First-principles data

Crystal	Symmetry	System	Functional	Remark	Result
Fe$_2$CoNi	P4/mmm	Ga dopant on a Co site (GaCo), 25% Ga	LDA	-	average DOS within approximately ±0.4 eV of the Fermi level 1.186 states/eV per atom; spin polarization near E$_F$ -5.08 %; cell spin magnetic moment 23.12 μB; highest spin moment of any atom 2.182 μB
VB2	Cmmm	-	AM05	-	average DOS within approximately ±0.4 eV of the Fermi level 0.404 states/eV per atom
ThCo2As2	P4/nmm	(100) surface, 4.1 Å film	PBEsol	-	mean NN distance 2.359 angstrom; film thickness measured between the outermost atomic centers 3.182 angstrom; shortest interatomic contact 2.317 angstrom
ordered InSb$_{0.25}$As$_{0.25}$P$_{0.5}$	P$\bar{4}$2m	-	r²SCAN	doubtful: it includes the strain energy of another functional's geometry	E$_{form}$ -0.30 eV per atom